DFT results

WC run on ordered Hf0.5Zr0.5O2 [P-4m2], -2% isotropic strain within the (001) plane finished: energy difference ΔE with respect to the unstrained lattice = 16.95 meV per atom, avg. in-plane stress (+ = tension) = -12.53 GPa
PET-MAD-S 1.6 (machine-learned potential) run on ordered Zr0.25Ti0.75O2 [P-4m2], under uniaxial strain of +3% in the [001] direction finished: volume per atom = 12 Å3/atom
GFN1-xTB (tight binding) run on CGe2Si9 [P3m1] finished: volume per atom = 21 Å3/atom
Tersoff (force field) run on wurtzite SiGe [P63mc] finished: volume per atom = 21 Å3/atom
DFT (PBEsol) run on H2Pd2Th [P6/mmm] (remark: without LO-TO splitting) finished: highest Γ-point phonon frequency = 1362 1/cm
PBE+U run on Ag5Mn2O6 [P-31m] finished: net spin moment = 0.5 μB per atom
DFT (LDA) run on paraelectric lithium metaniobate [R-3c], at p = 3 GPa finished: calculated band gap = 2.6 eV [experiment: LiNbO3 (R3c) at ambient pressure: band gap 4.0 eV (approximate)]
DFT (PBEsol) run on WTaGe2Si2 [P4/mmm] finished: DOS near EF (about ±0.2 eV) = 0.244 states/eV per atom, Drude plasma energy ħω_p averaged over directions = 3.927 eV, basal-plane Drude plasma energy ħω_p = 4.426 eV, free-carrier plasma energy in the c direction = 2.663 eV, ρ0λ averaged over transport directions = 21.68 10⁻¹⁶ Ω m², basal-plane ρλ = 17.33 10⁻¹⁶ Ω m²
PBE+U run on Rb2YV5O15 [Cmmm] finished: volume per atom = 12 Å3/atom
DFT (PBEsol) run on corundum-type dirhodium trioxide, +1.5% isotropic strain within the (10-10) plane (remark: doubtful) finished: energy difference ΔE with respect to the unstrained lattice = 4.377 meV per atom
rev-vdW-DF2 run on MgS2Sn [P-6m2] (remark: doubtful) finished: hole conductivity effective mass (directional harmonic mean) = 0.522 m₀
SevenNet-l3i5 (machine-learned potential) run on CGe7 [P-43m] finished: bulk modulus B = 62 GPa